Simulation summary

Calculations on In0.125Al0.5Ga0.375P/In0.875Al0.125P on GaAs(001) with HSE06 + spin-orbit coupling yield a CBO (In0.875Al0.125P − In0.125Al0.5Ga0.375P) of 0.00111 eV, a VBO (In0.125Al0.5Ga0.375P − In0.875Al0.125P) of -0.213 eV, a computed bandgap of In0.125Al0.5Ga0.375P of 1.93 eV and a computed bandgap of In0.875Al0.125P of 1.72 eV.
With r²SCAN+rVV10 with HSE06 band edges, we obtain for the P21/c Ba2Bi2O5(100)/P21/m ZrSe3(101) interface a VBO (Ba2Bi2O5 − ZrSe3) of -1.86 eV and a CBO (Ba2Bi2O5 − ZrSe3) of -0.0756 eV.
With r²SCAN+rVV10, we obtain for tetragonal zirconia-type HfO2(101) covered by Au(001) (remark: this method failed a lab check: a work of adhesion's change between two substrates) a work of separation W_sep of 0.810 J/m², a work of adhesion (lesser of the work of separation and twice the metal surface energy) of 0.815 J/m² and a θ_c of 115 degrees.
With r²SCAN+rVV10, we obtain for Fm-3m Au(111) on I4/mmm Bi2O2Te(103) (remark: this method failed a lab check: work of separation) a work of separation W_sep of 1.14 J/m².
Calculations on I-42m Cu2CdSnTe4(101) on C2/c SrAl4O7(110) with r²SCAN+rVV10 with HSE06 band edges yield a VBO (Cu2CdSnTe4 − SrAl4O7) of 3.10 eV and a CBO (Cu2CdSnTe4 − SrAl4O7) of -1.98 eV.
With r²SCAN+rVV10, we obtain for R-3m MoB2(10-11)/P42/mnm RuO2(100) a work of separation W_sep of 4.43 J/m², a shortest nearest-neighbour distance across the interface of 1.38 Å and a contact potential difference Φ(MoB2) − Φ(RuO2) of -0.606 eV.
Calculations on P-6m2 NbN(10-10)/P-3m1 CaMg2As2(0001), fit 4 with r²SCAN+rVV10 yield a shortest nearest-neighbour distance across the interface of 1.94 Å and an interface dipole potential step ΔV of 1.57 eV.
With r²SCAN, we obtain for Ba3ZnTa2O9 (P-3m1) an atomic volume of 13.7 Å³/atom.
With r²SCAN+rVV10, we obtain for I4/mmm In(101) on I4/mmm VNi3(101), fit 4 a work of separation W_sep of 3.38 J/m², a shortest nearest-neighbour distance across the interface of 2.51 Å and a contact potential difference Φ(In) − Φ(VNi3) of -0.746 eV.
Calculations on the WS2/CdPSe3 vdW heterojunction with HSE06 with r²SCAN's spin-orbit shift yield a computed bandgap of CdPSe3 of 2.37 eV and a computed bandgap of WS2 of 2.04 eV.
With r²SCAN+rVV10 with HSE06 band edges, we obtain for the Ia-3 Mg3P2(100)/Fd-3m Ge(100) interface a VBO (Mg3P2 − Ge) of -1.32 eV and a CBO (Mg3P2 − Ge) of 0.244 eV.
With r²SCAN+rVV10, we obtain for Im-3m Na(100)/I4/m Zr5Te4(110) a work of separation W_sep of 0.543 J/m², a shortest nearest-neighbour distance across the interface of 3.03 Å and a contact potential difference Φ(Na) − Φ(Zr5Te4) of -0.913 eV.
With r²SCAN+rVV10, we obtain for Fm-3m CeO2(110)/Cmcm La3TaO7(001), fit 2 a work of separation W_sep of 2.47 J/m², a shortest nearest-neighbour distance across the interface of 2.08 Å and an interface dipole potential step ΔV of -1.02 eV.
With r²SCAN+rVV10 with HSE06 band edges, we obtain for a P4/mmm TiAl(101) contact on P63/mmc MoTe2(0001) (remark: this method failed a lab check: a barrier's change between two metals on one substrate) a Schottky barrier Φ_n of 0.343 eV and a Schottky barrier Φ_p of 0.865 eV.
With r²SCAN+rVV10 with HSE06 band edges, we obtain for the I4/mmm CaO2(001)/P63/mmc WSe2(0001) interface a VBO (CaO2 − WSe2) of -1.54 eV and a CBO (CaO2 − WSe2) of 2.15 eV.
With r²SCAN+rVV10, we obtain for Fm-3m Al(111)/P6/mmm MgB2(0001), fit 2 a work of separation W_sep of 3.24 J/m², a shortest nearest-neighbour distance across the interface of 2.09 Å and a contact potential difference Φ(Al) − Φ(MgB2) of -1.66 eV.